Simulation summary

Pb$_2$HfSnO$_6$ [No. 123] was studied in hybrid DFT (HSE06), where its calculated band gap E$_g$ equals 3.7 eV.
Within r2SCAN+D3(BJ), P$_2$Te$_2$S [No. 166] is found to have a V/N of 23 Å3/atom.